Calculated properties

The (10-10) surface of NaLi2LaP2 in P-3m1 (11.1 Å film) was studied in DFT (r2SCAN), where its VBM depth below vacuum equals 4.0 eV.
Within DFT (r2SCAN), the (010) surface of Y2ScIn3Se6 in C2/m (6.0 Å film) is found to have a VBM depth below vacuum of 3.9 eV.
Zn substituting for Al in a sheet of AlCl3 (1 in 8) was studied in hybrid DFT (HSE06), where its VBM depth below vacuum equals 8.5 eV.
A (001)-cut slab of CaSn2Te3 (t_film ≈ 13 Å, surface ∥ parent {110}_cubic, outermost Te → S) was studied in optB88-vdW, where its VBM depth below vacuum equals 5.2 eV.
Within hybrid DFT (HSE06), the (11-20) face of rhombohedral Cd2Zn3Se5 in R3m, #160 (thickness t = 6.1 Å) is found to have a VBM depth below vacuum of 6.2 eV.
The (001) surface of Tl2CO3 in C2/m (12.8 Å film) was studied in DFT (r2SCAN), where its VBM depth below vacuum equals 5.8 eV.
The (100) face of orthorhombic MgZn2S3 in Cmc21, #36 (thickness t = 11.6 Å) was studied in HISS, where its VBM depth below vacuum equals 7.6 eV.
The (001) surface of Gd2S3 in Pnma (22.6 Å film) was studied in DFT (PBEsol), where its VBM depth below vacuum equals 4.3 eV.